Calculated properties

[r²SCAN] Al2 B2 N4 O1 Zn1 [P2₁]: density = 3.65 g/cm³, energy above competing phases = 99 meV/atom, cohesive energy = 5.76 eV/atom
[r2SCAN+rVV10] GaSbO3 [R-3]: volume = 14.7 Å³ per atom
[r2SCAN+U] TiNb2O6 [P42/mnm]: magnetic moment = 0.00 μB per atom
[r2SCAN+rVV10] praseodymium scandium cadmium hydride (PrScCdH₇) [C2/m], treated as non-magnetic: volume = 10.0 Å³ per atom